Calculated properties

At the PBEsol level, the (10-10) surface of ScInN2 (R-3m) (4.7 Å film) shows a mean NN distance of 2.094 Å, a film thickness (nucleus to nucleus) of 4.897 Å and a minimum atomic pair distance r_min of 1.982 Å.
At the PBEsol level, orthorhombic Hf3Zr3Al2N2 (Amm2, no. 38) shows a lattice parameter a of 8.879 Å, a length of lattice vector b of 3.311 Å and a length of lattice vector c of 11.37 Å.
According to PBEsol, diamond cubic silicon (Fd-3m, no. 227) has a bulk modulus K of 94 GPa. When Si (Fd-3m) is measured, the bulk modulus is 98.8 GPa (300 K).
According to r2SCAN, Hf2CN (R-3m) has a calculated electronic band gap of 0.00 eV.